According to transition-state theory on PBEsol with r2SCAN+rVV10's prefactor, a single tungsten adatom on Ta(110) whose surface layer is a quarter Ru (remark: not checked against measurements; the added element's arrangement is assumed; the prefactor is assumed, and may be tenfold off) has an adatom-surface atom exchange rate per path at 25 °C of 4.2e-07 s⁻¹, an adatom-surface atom exchange rate per path at 100 °C of 0.0027 s⁻¹, an adatom-surface atom exchange rate per path at 250 °C of 59 s⁻¹ and an adatom-surface atom exchange rate per path at 400 °C of 15000 s⁻¹.
According to HSE06 on r2SCAN+rVV10 geometries, perovskite BaTiO3:Nd,Al (3 Nd_Ba + 3 Al_Ti per 8 f.u.) (quasi-random site occupation (one cell), zero-stress geometry) (remark: not checked against measurements; the frozen 4f shell biases this method) has a relative energy ΔE referenced to 0.625 perovskite BaTiO3 and 0.375 perovskite NdAlO3 of 246.0 meV per formula unit.
According to rev-vdW-DF2, N2H4 on Rh(100) (remark: this method missed its lab check) has an adsorption energy (negative values indicate binding) of -1.68 eV and a formation energy ΔEf with respect to gaseous NH3 and H2 of 0.22 eV.
According to r2SCAN meta-GGA, a Zn atom (bonded to 4 O; 2.27 Å from the defect) at interstitial H (charge -1; as a hydroxyl; nearest metals Zn at 2.3 Å, Zn at 2.4 Å, In at 2.8 Å, Zn at 3.0 Å and In at 3.0 Å) in amorphous In-Zn oxide (In:Zn = 1:2) (remark: not checked against measurements; a learned potential made the glass; it may ionize in a larger cell; metals trap two of the electrons, and in HSE06 such forms are almost never as stable as charge +1; without the cell's charged background, about 0.2 eV higher per unit of positive charge; with the core hole its sign may differ) has a Zn 1s binding energy shift in the initial-state approximation, relative to the Zn mean in the pristine film of -0.06 eV and a defect-induced initial-state shift in the Zn 1s binding energy of the same atom of 0.08 eV.
At the HSE06 on r2SCAN geometries level, an O atom (bonded to 1 In and 2 Zn; 3.80 Å from the defect) at an O vacancy holding one H (charge -1; as H on metal; the missing O was bonded to 4 In; nearest metals In at 1.9 Å, In at 2.0 Å, In at 2.3 Å, In at 2.9 Å and Zn at 3.7 Å) in non-crystalline In-Zn oxide of metal composition In:Zn = 5:1 (remark: such values missed their lab check; a learned potential made the glass; it may ionize in a larger cell; metals trap two of the electrons, and in HSE06 such forms are almost never as stable as charge +1; the sign means little, as η is near 1) shows a NQCC C_Q for ¹⁷O of -3.55 MHz.
According to r2SCAN on HSE06 geometries, a nearest-neighbor B_{Ga}–v_{Ga} pair in zinc-blende GaAs (charge -1, spin 1, about Cs symmetry, nucleus: Ga with 4 As at 2.44 to 2.50 Å, 4.32 Å from the atom with the most spin, mean of 2 alike) has a Voronoi spin population of the atom of 0.008 electrons.
At the r2SCAN meta-GGA level, Ge_i in amorphous Ta3N5 (charge q = +2, EF − E_VBM = Eg/2, mean of the per-cell minimum-energy sites) (remark: not checked against measurements; a learned potential made the glass; charge or spin leaves the guest in some cells) shows a solution energy relative to bulk Ge of -0.66 eV and a solution energy relative to a free Ge atom of -4.53 eV.
According to HSE06 (partly with r2SCAN force constants) + T-matrix, the H_{Ge} defect in diamond-cubic Ge (q = -3, H displaced from the lattice site on relaxation, similar to a vacancy–interstitial complex) (remark: not checked against measurements; rough, as its electronic state depends on the k-points; rough, as an atom is too loosely held to be harmonic) has a lowest phonon scattering resonance frequency (sharp or broad) from phase-shift analysis of 1.8 THz.
According to r2SCAN+rVV10, an isolated Al adatom on Mo(110) with a 0.5 ML (2×1) overlayer of O occupying threefold hollow sites (surface reaction allowed) (remark: this method missed its lab check; it reacts with the surface, and a lower structure may well be missing) has an energy released on adsorbing a free atom from vacuum (positive if exothermic) of 3.56 eV.
According to CCSD(T)//ωB97X-D3(BJ), the gas-phase dissociative electron attachment e⁻ + GeMe3(NSi2H6) → GeMe2(NSi2H6)⁻ + CH3 (remark: not checked against measurements) has a thermodynamic threshold energy at 0 K of 1.50 eV.
According to binary-encounter-Bethe (BEB) theory on G0W0 levels//ωB97X-D3(BJ), gaseous CuCl(vtms) (name: chloro(vinyltrimethylsilane)copper) (remark: not checked against measurements) has a peak electron-impact total ionization cross section (TICS) of 23.0 Å² and an electron energy at the ionization cross section maximum of 84 eV.
At the PW6B95-D3(BJ) on a saddle from the learned potential OrbMol-v2 level, the gas-phase reaction Si(OCH3)3(CH2CH2CH3) + Si(OH)(OSiH3)3 → Si(OH)(OCH3)2(CH2CH2CH3) + Si(OCH3)(OSiH3)3 (second reactant: a molecular model of a lone silanol; surface modeled: silica) (remark: not checked against measurements; DFT didn't confirm this saddle) shows an electronic energy of the transition state for step 2 of 2 on the singlet pathway relative to the separated reactants of 17.6 kJ mol⁻¹.
According to r2SCAN+rVV10, the reaction Sr-O + NH3 → Sr-NH2 + H-O of one molecule with one Sr-O bond in amorphous-phase SrTiO3 (attack at Sr in 8-fold O coordination, breaking a typical 2.5 Å bond to O, which has 1 Ti and 3 Sr nearest neighbors and bond angles of 94°, 106° and 114° with that bond) (remark: this method missed its lab check on reaction energies; a learned potential made the glass; other bonds change too; the search is unsure in glasses with a metal) has a change in Gibbs free energy on reaction at 1 bar per gaseous species and 25 °C of 1.90 eV, a change in Gibbs free energy on reaction at 1 bar per gaseous species and 400 °C of 2.51 eV and a change in Gibbs free energy on reaction at 1 bar per gaseous species and 900 °C of 3.27 eV.
At the r2SCAN+rVV10 level, the reaction O-H* + GeCl4 → O-GeCl3* + HCl (first ligand exchange) on (-111) surface of monoclinic HfO2, hydroxylated with 2.3 terminal and 2.3 bridging OH per nm² (1.31 nm² surface cell) (remark: this method missed its lab check on barriers; other bonds change too; the path ends above the lowest product, and the step's own rise may be far lower; the saddle may be that of another motion) shows an overall activation energy (maximum energy increase from any state to any later state, including desorption) of 1.70 eV.
At the r2SCAN+rVV10 level, polar orthorhombic (Pca21) Hf0.25Zr0.75O2 with Ca on 6.25% of the cation sites and compensating vacancies on 3.12% of the O sites (stress-free, one quasi-random Zr23Hf7Ca2O62 cell) (remark: not checked against measurements) shows an a-axis length of 5.267 Å, a b-axis lattice parameter of 5.055 Å and a cell length c of 5.114 Å.
At the DD-r2SCAN level, the Zn_{Al} defect in rhombohedral perovskite LaAlO3 (lowest-energy configuration for each charge state) (remark: rough, as the host's stress is far from linear; the supercell may bias an open shell's anisotropy; not checked against measurements) shows a dE_f/dε for biaxial strain in the (001) plane, tension positive, q = 0 of -231 meV/%, a lowest slope of formation energy vs. tensile strain among defect orientations, uniaxial stress along [100], charge 0 of -69 meV/% and a dE_f/dε for uniaxial stress ∥ [100] (ε > 0 in tension, q = 0, max. over orientations) of -27 meV/%.
According to r2SCAN meta-GGA, an O atom (bonded to 1 In, 2 Ga and 1 Zn; to 1 In, 1 Ga and 1 Zn without the defect; 2.65 Å from the defect) at interstitial H (charge -1; as H on metal; nearest metals Zn at 1.7 Å, Zn at 1.7 Å, Ga at 2.6 Å, Ga at 3.0 Å and Zn at 3.6 Å) in non-crystalline In–Ga–Zn oxide with [In]:[Ga]:[Zn] = 1:3:2 (remark: not checked against measurements; a learned potential made the glass; usually not the lowest form at this charge; without the cell's charged background, about 0.2 eV higher per unit of positive charge; with the core hole its sign may differ) has an O 1s binding energy shift in the initial-state approximation, relative to the O mean in the pristine film of 0.10 eV and a defect-induced initial-state shift in the O 1s binding energy of the same atom of 0.00 eV.
At the r2SCAN+rVV10 level, one N2 molecule in amorphous-phase InGaZnO4 (guest stationary in the most stable position of one cell, its centre 2.06 Å from the nearest atom of the empty glass, nearest guest–host pair N–Zn at 2.29 Å) (remark: a learned potential made the glass; bonds of the glass change) shows an ω_harm of the guest (highest mode, fixed host) of 2390 cm-1, a 2nd highest harmonic vibrational wavenumber of the guest in the rigid glass of 350 cm-1, a 3rd highest harmonic frequency of the guest (host atoms fixed) of 290 cm-1, a harmonic vibrational frequency of the guest's 4th highest mode with the glass atoms frozen of 210 cm-1, a harmonic vibrational frequency of the guest's 5th highest mode with the glass atoms frozen of 160 cm-1 and a harmonic vibrational frequency of the guest's 6th highest mode with the glass atoms frozen of 140 cm-1.
According to r2SCAN meta-GGA, wurtzite AlN co-doped with Be (16.7% of cation sites) and Ti (16.7% of cation sites) (fully relaxed, one Al32Be8Ti8N48 SQS, uniform switching through the layered hexagonal (P6_3/mmc) structure) (remark: not checked against measurements) has a polarisation switching barrier of 145.4 meV per formula unit, a ΔE between final and initial polarization states, E_final − E_initial, with dopants kept on their original sites of -0.6 meV per formula unit and a half the switched polarization along c of 129.2 μC/cm2.
At the r2SCAN meta-GGA level, interstitial Ga diffusion in IrSi (space group Pnma) (cell setting with b < a < c) shows a gallium Bader net charge in the minimum-energy state of 0.63 e, a μ(Ga) in the lowest-energy state of 0 μ_B, a defect relaxation volume in the ground state of 15.8 Å³, a nearest gallium-silicon separation in the lowest-energy state of 2.37 Å and a nearest gallium-iridium separation in the lowest-energy state of 2.43 Å.
According to HSE06 ΔSCF on r2SCAN+rVV10 geometries, a C atom (bonded to H and 2 C, and to Si of the surface) of intact adsorbed hexafluoroacetylacetone (enol) on adsorbate-free β-Si3N4(0001) (adsorbate coverage of 0.67 per nm²) (remark: not checked against measurements; the surface is metastable, as it has a lower form; at best metastable, as a reacted form is lower) has a C 1s binding energy minus that of C attached to H and 2 C in gas-phase hexafluoroacetylacetone of -0.94 eV.
At the HSE06 hybrid DFT level, near-interfacial O_i defect in an a-HfO2/a-Al2O3 stack (1.8 Å from interface 1 in a-HfO2, coordinated by 2 Al and 1 O in the +2 charge state and by 4 Al in the -2 charge state) (remark: one site in one model; the defect moves or rebonds away from this site; not converged with the cell's size; its depth differs with its charge; this method missed its lab check) shows an effective U for charge state 0 of 1.75 eV and an effective U for charge state -1 of -1.03 eV.
At the binary-encounter-Bethe (BEB) theory on G0W0 levels//ωB97X-D3(BJ) level, gaseous InMe(NHtBu) (name: (tert-butylamido)(methyl)indium) (remark: not checked against measurements) shows a Maxwellian EII rate coefficient at kT_e = 2 eV of 1.1e-15 m³/s, a Maxwellian EII rate coefficient at kT_e = 3 eV of 6.5e-15 m³/s, a Maxwellian EII rate coefficient at kT_e = 5 eV of 3.6e-14 m³/s and a Maxwellian EII rate coefficient at kT_e = 10 eV of 1.7e-13 m³/s.
According to r2SCAN+rVV10, the reaction O-AlMeCl* + O → O-AlCl(CH2)* + OH (hydrogen abstraction by a radical; following O-H* + AlMe2Cl → O-AlMeCl* + CH4; the grafted Al is bonded to one O and two OH of the surface) on hydroxylated α-Al2O3(0001), with 15.3 bridging OH per nm² (1.37 nm² cell) has a ZPVE correction to ΔE‡ referenced to the adsorbed reactants of -0.06 eV, a zero-point energy of the transition state relative to that of the isolated reactants of -0.03 eV and a ZPE correction to the reaction energy from separated reactants to separated products of -0.11 eV.
According to HSE06 hybrid DFT, Al on Si's site next to Sn on Si's site in α-quartz SiO2 (space group P3221) (charge 0, spin 1/2, about C1 symmetry, nucleus: O with 1 Si at 1.59 Å and 1 Al at 1.69 Å, 2.67 Å from the atom with the most spin) (remark: HSE06, which gave the structure, may spread the hole too far) has a p contribution to the site's PAW-sphere spin magnetisation of 0.039 electrons.
At the HSE06-D3(BJ)//r2SCAN+rVV10 level, the reaction H2(g) + CH3* → H* + CH4(g) (exchange with a surface group; the molecule's H atom bonds to the surface group's C atom, and the rest of the molecule stays on the surface) at a surface Ga atom on otherwise clean GaP(110) (a neighbouring P bears H, 1.25 nm² cell) (remark: not checked against measurements) shows a reaction energy after byproduct desorption, relative to the separated reactants of 0.02 eV, a pre-desorption reaction energy E_rxn (vs. separated reactants) of -0.24 eV and an energy cost of releasing the product molecule from the surface into the gas phase of 0.26 eV.
According to LAK on r2SCAN geometries, tellurium-doped diamond (Fd-3m, 0.781% of C sites substituted, 1.4×10²¹ cm⁻³) (periodic dopant array, charge state q = 0, cell fixed to the undoped r2SCAN lattice, local symmetry 3m, no SOC) (remark: not checked against measurements; another form is close in energy, and other methods may prefer it) has a theoretical band center of the Te p-derived in-gap state above the valence band edge of 3.93 eV, a theoretical bottom of the Te p level in the gap, above the valence band edge of 3.65 eV, a theoretical top of the Te p impurity level in the band gap, relative to the valence band maximum of 4.10 eV, an occupancy of the Te p level in the band gap of 100 % and a share on Te of the Te p level in the gap of 36 %.
At the RPBE//rev-vdW-DF2 level, Ti(CH3)Cl3 on Al-terminated γ-TiAl(110) with 8.8 H nm⁻² preadsorbed (1.37 nm² surface supercell) (remark: the same calculation in rev-vdW-DF2 missed its lab check on clean surfaces) shows an adsorption energy (negative values indicate binding) of -1.36 eV and a change in adsorption energy relative to the clean surface (positive = weaker binding) of -0.23 eV.
At the HSE06 on r2SCAN geometries level, an In atom (bonded to 5 O; 3.99 Å from the defect) at interstitial H (charge +1; as a hydroxyl; nearest metals Zn at 2.5 Å, In at 2.6 Å, In at 2.7 Å, Zn at 2.9 Å and In at 3.1 Å) in non-crystalline In–Ga–Zn oxide with [In]:[Ga]:[Zn] = 2:1:2 (remark: such values missed their lab check, which had only other elements; a learned potential made the glass) shows a ¹¹⁵In quadrupole coupling C_Q (eQV_zz/h) of -214 MHz.
At the r2SCAN meta-GGA level, the recoil ejection of GeF from the surface of fluorinated rutile GeO2(110), with 5.6 terminal F and 5.6 bridging F per nm² (GeF (bridging ligands included) kicked normal to and out of the surface, 4 Ge-O, 1 Ge-F and 1 F-Ge bonds to the surface, Ge lying 1.96 Å below the top atom, 1.07 nm² lateral cell, 0 K) shows an average net atomic charge (Bader) per F atom bonded to it before the recoil is applied of -0.66 e, an average net atomic charge (Bader) per Ge atom bonded to it before the recoil is applied of 2.46 e and an average net atomic charge (Bader) per O atom bonded to it before the recoil is applied of -1.20 e.
At the RPBE//rev-vdW-DF2 level, SiH3Cl/PtSi(011) (b < a < c setting, Si-terminated) with 17.7 Pt/nm² preadsorbed (1.58 nm² surface supercell) (remark: the same calculation in rev-vdW-DF2 missed its lab check on clean surfaces; an adsorbed state may be short-lived; it may split as it lands) shows an adsorption energy (negative values indicate binding) of 0.21 eV.
At the HISS level, C-for-Si substitution near the Si4O5N2/Si(001) interface (1.5 Å into the amorphous Si4O5N2 from interface 2, at a site bonded to 1 N + 3 O, Fermi level at the VBM of Si, against graphite and Si) (remark: one site in one model; not checked against measurements) shows a formation energy of the defect with charge q = 0 of 6.88 eV.